- YAl5N6 (P3m1): DFT-PBE average volume per atom 11.8 Å³/atom
- MnCoPd3Ni3 (P-4m2): DFT-PBE magnetic moment 1.07 μB/atom
- Ru2PtNi (Cmmm): PET-OMat-S (machine-learned potential) incompressibility 253 GPa
- CsAu3PCl (P3m1): DFT-PBE elastic stiffness coefficient c13 6.24 GPa, elastic stiffness coefficient c33 8.62 GPa, elastic stiffness coefficient c44 2.84 GPa